Computed values

(100)-oriented Mg2Pd6Pt surface in P4_2/mnm by r2SCAN → work function 4.25 eV
Ni5PtO8 in Immm by r2SCAN+U → bulk modulus 153 GPa
Ba2CuInS4 in P2_1/m by r2SCAN → net magnetic moment 0.00 μB per atom
BaSiO3 in P212121 by r2SCAN → shear modulus 31 GPa, Young's modulus 80 GPa
GdIBr in P6_3mc by HSE06 → calculated band gap 1.19 eV
Bi4TeS5 in Cmc2_1 by r2SCAN+rVV10 → formation energy -0.41 eV per atom
MnFe3O2(PO4)2 in C2 by r2SCAN+U → volume 11.3 Å³ per atom
Bi2Sb2TeSe5 in P2_1/m by r2SCAN+rVV10 → exfoliation energy 15.6 meV/Å²
Ac4AgGeP3 in R3m by r2SCAN+rVV10 → density 7.29 g/cm³, energy above competing phases 200 meV/atom, cohesive energy 4.89 eV/atom, states at Fermi level 0.24 per eV per atom
Sc2W in I4/mmm by r2SCAN → volume 21.2 Å³ per atom
FeZrF7 in Cmc2_1 by r2SCAN+U+rVV10 → volume 12.6 Å³ per atom
La4BiO4I in Cmmm by r2SCAN → shear modulus 32 GPa, Young's modulus 83 GPa
baddeleyite-type LuOF by r2SCAN → bulk modulus 143 GPa
Ag22Cd14Zn8S9 in P-4m2 by r2SCAN+rVV10 → bulk modulus 86 GPa
CaYNTe in R3m by r2SCAN+rVV10 → net magnetic moment 0.00 μB per atom
Be4BP in I-4 by r2SCAN → volume 9.2 Å³ per atom